Calculated properties

With GGA-PBEsol, we obtain for Ca4 Ga2 In2 N1 P3 (space group I4mm, no. 107) a mixing enthalpy with respect to P4mm Ca2InGaN2 and P4mm Ca2InGaP2 of 46.23 meV/atom.